Computed values

## Ge(110) surface with all other surface sites capped by H, reaction In(CH3)3(g) → In(CH3)2* + CH3* (dissociative adsorption) at two bonded surface atoms (bare Ge and bare Ge), surface supercell of 1.36 nm²
r2SCAN+rVV10 results
remark: not checked against measurements
E_ads of the unreacted molecule (negative = bound): -0.73 eV
product energy referenced to the separated reactants: -2.53 eV

## α-cristobalite SiO2(101) with 4.9 single silanols per nm², reaction O-Mn(iPr-amd)* + H2 → O-MnH* + HiPr-amd (co-reactant's ligand exchange; following O-H* + Mn(iPr-amd)2 → O-Mn(iPr-amd)* + HiPr-amd; the grafted Mn is bonded to one O and one OH of the surface; iPr-amd = N,N'-diisopropylacetamidinato), 1.63 nm² cell
r2SCAN+rVV10 results
remark: not checked against measurements
E_ads of the unreacted molecule (negative = bound): -0.08 eV
energy change on going from the separated reactants to the separated products: 1.52 eV
reaction energy from separated reactants to adsorbed products, before desorption: 0.06 eV
energy required to desorb the gaseous product: 1.45 eV

## H-terminated Si(110) (one H per surface Si atom), etch step (*Si)(*SiH)2Si(NH2) + HF(g) → (*Si)(*SiH)SiF(NH2) + *SiH2 (HF breaking the Si-Si chain bond), in-plane cell area of 1.25 nm²
r2SCAN+rVV10 results
remark: not checked against measurements
adsorption energy ΔE_ads of the unreacted species (more negative = more strongly bound): -0.53 eV
relative energy of the product (separated reactants = 0): -0.13 eV
reaction energy ΔE at the best site identified (product minus isolated reactants): -0.22 eV